Calculated properties

(101) surface of α-cristobalite SiO₂ with a single-silanol density of 4.9 nm⁻², Zr atom (in C13H17O4Zr; bonded to O and 6 C, and to O of the surface) of the adsorbed product of the step O-Zr(MeCp)2(OMe)* + O3 → O-Zr(MeCp)(OMe)(MeCpO3)* (earlier: Zr(MeCp)2Me(OMe) binds at O-H and loses Me as CH4), θ = 0.61 nm⁻²
functional: HSE06 ΔSCF on r2SCAN+rVV10 geometries
remark: its lab check passed, but had no case like this; its calibration, in a metal, may not carry over; the product may have lower forms; less sure for a transition metal in a compound
E_B(Zr 3d5/2) (adsorbate-free surface E_vac = 0, calibrated to one experimental line): 187.12 eV

rocksalt MgO/BeO (111) superlattice, alternating 4 and 2 cation layers, zero-stress cell, space group P21/m, pseudocubic axes a ≤ b ≤ c, single domain, 0 K, constant strain
functional: DFT (LDA)
remark: not checked against measurements; r2SCAN+rVV10 misses the rise in permittivity seen in real (Be,Mg)O films
average static dielectric constant: 8.77
out-of-plane ε_s: 7.89
ε_s along a: 7.90
total (electronic + ionic) dielectric constant along b: 7.90
c-axis static κ: 10.5